Within HSE06, trigonal Cs3PbCd2Cl9 [P-3m1, No. 164] is found to have a computed band gap of 3.13 eV.
Ba2LaHfO6 [C2/m] was studied in r²SCAN, where its principal EFG component V_zz at the Ba site equals -5.99 ×10²¹ V/m², its EFG asymmetry (Ba) equals 0.75, its magnitude of C_Q(Ba) equals 34.2 MHz, its frequency of the uppermost Ba NQR line equals 18.6 MHz, its principal EFG component V_zz at the La site equals -3.57 ×10²¹ V/m² and its EFG asymmetry (La) equals 0.45.
Within r²SCAN+rVV10, Sb2As [C2/m] (remark: metallic, and in good metals electrons carry most of the heat) is found to have a B/G of 1.76, a speed of longitudinal sound waves of 3.40 km/s, a transverse sound velocity of 1.93 km/s, a Debye sound velocity v_D of 2.15 km/s, a T_D of 215 K and a κ_L,min of 0.46 W/m·K.
Within r²SCAN, tetragonal Na5Au3 [I4/mcm, No. 140] is found to have a partial DOS of Au 5d states at E_F per eV and Au atom of 0.026.
Ti5Zn2Sn [I4/mmm] was studied in r²SCAN, where its E_form equals -0.28 eV per atom.
hexagonal In2BP3O12 [P63/m, No. 176] was studied in r²SCAN with spin–orbit coupling, where its VB spin splitting equals 0.00 meV, its linear-in-k valence-band spin-splitting parameter equals 0.00 eV Å, its magnitude of the conduction-band spin splitting equals 0.00 meV and its linear spin-splitting coefficient of the conduction band equals 0.00 eV Å.
La2Ni3PdGa2 [P3m1] was studied in r²SCAN, where its ρλ along the worst axis equals 20.8 ×10⁻¹⁶ Ω m².
triclinic KAmHP3O10 [P-1, No. 2] was studied in r²SCAN, where its cell volume per atom equals 13.5 Å³/atom.